According to r²SCAN+rVV10 with HSE06 band edges, Pm-3m BaZrO3(110) on R-3 Ba2BiSbO6(11-20) has a valence offset (film less substrate) of -1.57 eV and a conduction offset (film less substrate) of 0.408 eV.

According to r²SCAN+rVV10 with HSE06 band edges, a film of BaZrO3(100) on tetragonal ZrO2(001) has a valence offset (film less substrate) of 1.69 eV and a conduction offset (film less substrate) of 0.673 eV.

According to r²SCAN+rVV10 with HSE06 band edges, P63/m Si3N4(0001) on F-43m AlP(111)A has a valence offset (film less substrate) of -0.120 eV and a conduction offset (film less substrate) of 3.41 eV.

At the r²SCAN+rVV10 with HSE06 band edges level, Fm-3m KI(100) on R-3m RbLuSe2(0001) shows a valence offset (film less substrate) of -2.99 eV and a conduction offset (film less substrate) of -0.938 eV.

At the r²SCAN+rVV10 with HSE06 band edges level, a film of cubic ZnS(100) on SrBi2Ta2O9(100) shows a valence offset (film less substrate) of 1.39 eV and a conduction offset (film less substrate) of 1.06 eV.

At the r²SCAN+rVV10 with HSE06 band edges level, a film of CeO2(111) on Y3TaO7(110) shows a valence offset (film less substrate) of 0.0895 eV and a conduction offset (film less substrate) of -1.50 eV.

According to r²SCAN+rVV10 with HSE06 band edges, I-42d AgInSe2(110) on P-3m1 Hf2N2S(01-11) has a valence offset (film less substrate) of -0.188 eV and a conduction offset (film less substrate) of -1.06 eV.

According to r²SCAN+rVV10 with HSE06 band edges, a film of CsBr(110) on Te(10-10) has a valence offset (film less substrate) of -2.15 eV and a conduction offset (film less substrate) of 3.01 eV.